{"formula": "SnPtCd2", "sg": "No. 36", "case": "-0.5% uniaxial deformation along [001]", "xc": "PBEsol", "DOS within ~0.2 eV of EF [states/eV per atom]": 0.341}
{"formula": "ordered AuCd0.5Zn0.5", "sg": "No. 123", "xc": "r2SCAN", "DOS within ~0.2 eV of EF [states/eV per atom]": 0.235, "mean magnitude of the group velocity on the Fermi surface [10⁵ m/s]": 12.23}
{"formula": "Co7Mo", "sg": "No. 187", "xc": "PBEsol", "DOS within ~0.2 eV of EF [states/eV per atom]": 0.909, "spin polarization near EF [%]": -30.97, "isotropic shear modulus μ (Hill approximation) [GPa]": 128.5, "polycrystalline Young's modulus (Hill) [GPa]": 331.1, "elastic constant C11 [GPa]": 435.4, "elastic constant C12 [GPa]": 186.5}
{"formula": "V4Mn5", "sg": "I4/mmm", "xc": "GAM", "DOS within ~0.2 eV of EF [states/eV per atom]": 1.030}
{"formula": "SnRh", "sg": "No. 166", "xc": "PBEsol", "DOS within ~0.2 eV of EF [states/eV per atom]": 0.439, "mean magnitude of the group velocity on the Fermi surface [10⁵ m/s]": 7.188, "relative energy E_rel (reference: P213 structure) [meV/atom]": 196.9}
{"formula": "Si2C3", "sg": "No. 160", "case": "at a pressure of 6 GPa", "xc": "LDA", "remark": "doubtful: the cells may differ in a second way, such as a distortion that only some of them made, so their differences needn't come from the stated change", "DOS within ~0.2 eV of EF [states/eV per atom]": 0.059}
{"formula": "AlWBa2O6", "sg": "No. 225", "xc": "r2SCAN", "DOS within ~0.2 eV of EF [states/eV per atom]": 0.507, "isotropic shear modulus μ (Hill approximation) [GPa]": 100.1, "polycrystalline Young's modulus (Hill) [GPa]": 254.0, "elastic constant C11 [GPa]": 279.4, "elastic constant C12 [GPa]": 135.0, "elastic constant C44 [GPa]": 124.6}
{"formula": "hexagonal Co3N", "case": "(10-10) plane strained biaxially by +1.6%, remaining dimensions unchanged", "xc": "HSE06", "DOS within ~0.2 eV of EF [states/eV per atom]": 0.126, "spin polarization near EF [%]": -1.01, "largest single-site spin moment (m_max) [Bohr magnetons]": 1.531}
{"formula": "InB4P2As3", "sg": "No. 44", "xc": "OFR2", "DOS within ~0.2 eV of EF [states/eV per atom]": 0.100}
{"formula": "SnIrSSe3", "sg": "Pm", "xc": "BEEF-vdW", "DOS within ~0.2 eV of EF [states/eV per atom]": 0.526}
{"formula": "ReSnSe4", "sg": "No. 12", "xc": "LDA", "DOS within ~0.2 eV of EF [states/eV per atom]": 0.830, "spin polarization near EF [%]": 21.50, "largest single-site spin moment (m_max) [Bohr magnetons]": 0.574}
{"formula": "Pd2RuLa3Mg3", "sg": "No. 189", "xc": "HISS+SOC", "DOS within ~0.2 eV of EF [states/eV per atom]": 0.557}
{"formula": "SnMg6SiO2", "sg": "No. 123", "xc": "LAK", "DOS within ~0.2 eV of EF [states/eV per atom]": 0.061}
{"formula": "2H-NbS2", "case": "+0.75% uniaxial deformation along [1-100]", "xc": "rSCAN", "DOS within ~0.2 eV of EF [states/eV per atom]": 0.898}
{"formula": "Bi2Te3", "sg": "No. 12", "case": "at a pressure of 1 GPa", "xc": "LDA", "DOS within ~0.2 eV of EF [states/eV per atom]": 0.081}
{"formula": "Hf5MnRh4", "sg": "P4/mmm", "xc": "r2SCAN", "remark": "doubtful", "DOS within ~0.2 eV of EF [states/eV per atom]": 0.727}